SCAN gives hexagonal TiWGe in P-62m a calculated E<sub>g</sub> of 0.0 eV.
PBE+D3(BJ) gives orthorhombic GeSi<sub>2</sub>O<sub>6</sub> in C222 (+2.25% biaxial strain in the (001) plane) a calculated E<sub>g</sub> of 4.4 eV.